compound; system; theory; remark; shortest pseudocubic lattice parameter [Å]; median of the three pseudocubic lattice parameters [Å]; longest cell edge in the pseudocubic setting [Å]
tetragonal (P42/nmc) ZrO2 with Sr on 3.12% of the cation sites and compensating vacancies on 1.56% of the O sites; clamped to the polar phase's (111) plane at +2% biaxial strain, in its own lowest orientation, one quasi-random Zr31SrO63 cell; DFT (PBEsol); "not checked against measurements; the tetragonal cell is distorted, and is tetragonal only on average"; 5.125; 5.127; 5.205